clean W(110), tetrakis(ethylmethylamido)hafnium adsorbed on a full inhibitor layer of (dimethylamino)trimethylsilane (bound by SiMe3(NMe2) → SiC5H14N* + ½ H2; 2.0 per nm²), surface cell area 1.48 nm², p = 10 Pa
functional: transition-state theory on r²SCAN+rVV10
remark: not checked against measurements; with estimated vibrations
log10 of the equilibrium fractional coverage by the intact molecule at 250 °C, ignoring reactions: -9.9

β-Si3N4(0001) with 6.0 OH/nm² and 6.0 NH/nm², MoCl5 adsorbed, surface cell area 1.50 nm², p = 10 Pa
functional: transition-state theory on HSE06-D3(BJ)//r²SCAN+rVV10
remark: not checked against measurements; includes a surface proton's move; the slab has a lower form
log10 of the equilibrium fractional coverage by the intact molecule at 250 °C, ignoring reactions: 0.0

amorphous Al2O3 with 7.2 OH per nm², Mo(CO)6 adsorbed on a full inhibitor layer of benzenethiol (bound by PhSH + OH* → C6H5S* + H2O; 2.7 per nm²), 1.11 nm² cell, gas at 10 Pa
functional: transition-state theory on optB88-vdW//r²SCAN+rVV10
remark: not checked against measurements; one patch of a glass that a learned potential made; the slab has a lower form; with estimated vibrations
log10 of the equilibrium fractional coverage by the intact molecule at 250 °C, ignoring reactions: -3.0

methylated a-SiO2 representing SiOCH, with surface densities of 2.8 nm⁻² for Si-CH3 and 1.4 nm⁻² for OH, bis(ethylcyclopentadienyl)ruthenium adsorbed on a full inhibitor layer of butanoic acid (bound by nPrCOOH + OH* → C4H7O2* + H2O; 0.7 per nm²), surface cell area 1.45 nm², p = 10 Pa
functional: transition-state theory on optB88-vdW//r²SCAN+rVV10
remark: not checked against measurements; one patch of a glass that a learned potential made; the slab may have a lower form; with estimated vibrations
log10 of the equilibrium fractional coverage by the intact molecule at 250 °C, ignoring reactions: -6.4

clean Ru(0001), (cyclopentadienyl)tris(dimethylamido)hafnium adsorbed on a full inhibitor layer of CF3COOH (bound by CF3COOH → C2O2F3* + ½ H2; 6.3 per nm²), surface cell area 1.57 nm², p = 10 Pa
functional: transition-state theory on rev-vdW-DF2//r²SCAN+rVV10
remark: not checked against measurements; the adsorbed precursor is ionized, so this holds only at about one per cell; with estimated vibrations
log10 of the equilibrium fractional coverage by the intact molecule at 250 °C, ignoring reactions: -8.7

clean Cu(111), tetrakis(dimethylamido)hafnium adsorbed on a full inhibitor layer of methanesulfonic acid (bound by MeSO3H → CH3SO3* + ½ H2; 5.4 per nm²), less one molecule per cell,, surface cell area 1.48 nm², p = 10 Pa
functional: transition-state theory on rev-vdW-DF2//r²SCAN+rVV10
remark: not checked against measurements; the inhibitors move aside, over an unknown barrier; the reference layer relaxed to a lower form; with estimated vibrations
log10 of the equilibrium fractional coverage by the intact molecule at 250 °C, ignoring reactions: -8.8

dimerized Si(100)-(2×1) slab bearing one OH per dimer along one side of the row and one H per dimer along the other, MoO2Cl2 adsorbed on a full inhibitor layer of (dimethylamino)trimethylsilane (bound by SiMe3(NMe2) + H* → SiC3H9* + C2H7N; 3.4 per nm²), surface cell area 1.18 nm², p = 10 Pa
functional: transition-state theory on HSE06-D3(BJ)//r²SCAN+rVV10
remark: not checked against measurements; with estimated vibrations
log10 of the equilibrium fractional coverage by the intact molecule at 400 °C, ignoring reactions: -10.3

amorphous HfO2 with 6.7 OH per 100 Å² of surface, acetic acid adsorbed, surface cell area 1.19 nm², p = 10 Pa
functional: transition-state theory on ωB97M-V//r²SCAN+rVV10
remark: not checked against measurements; one patch of a glass that a learned potential made
log10 of the equilibrium fractional coverage by the intact molecule at 250 °C, ignoring reactions: -1.1

bare Mo(110), tetrakis(dimethylamido)hafnium adsorbed on a full inhibitor layer of butanal (bound by butanal → C4H7O* + ½ H2; 5.9 per nm²), 1.54 nm² cell, gas at 10 Pa
functional: transition-state theory on optB88-vdW//r²SCAN+rVV10
remark: not checked against measurements; with estimated vibrations
log10 of the equilibrium fractional coverage by the intact molecule at 250 °C, ignoring reactions: -8.6

bare TiN(100), bis(cyclopentadienyl)ruthenium adsorbed on a full inhibitor layer of aniline (bound by aniline → C6H6N* + ½ H2; 4.5 per nm²), less one molecule per cell,, 1.78 nm² cell, gas at 10 Pa
functional: transition-state theory on r²SCAN+rVV10
remark: not checked against measurements; with estimated vibrations
log10 of the equilibrium fractional coverage by the intact molecule at 250 °C, ignoring reactions: -0.4

Cu2O(100) surface bearing 5.6 bridging OH groups per nm², representing the native oxide of copper, (cyclopentadienyl)tris(dimethylamido)hafnium adsorbed, surface cell area 1.43 nm², p = 10 Pa
functional: transition-state theory on r²SCAN+rVV10
remark: not checked against measurements
log10 of the equilibrium fractional coverage by the intact molecule at 250 °C, ignoring reactions: -4.5